Computed values

amorphous SiO₂ surface model (OH coverage = 4.1 nm⁻²), band of the symmetric Si-C stretch of CH3 bonded to Si (one mode per cell) at the reacting site before the step O-H* + O-SiMe2(NMe2)* → (O)2SiMe2* + HNMe2 (earlier: SiMe2(NMe2)2 binds at O-H and loses NMe2 as HNMe2), simulation cell of 1.5 nm² by GGA-PBEsol (remark: not checked against measurements; one small patch, and a learned potential made the glass; less sure, as it couples to atoms that were held) -> infrared band strength per cell for out-of-plane polarisation 4.0 km/mol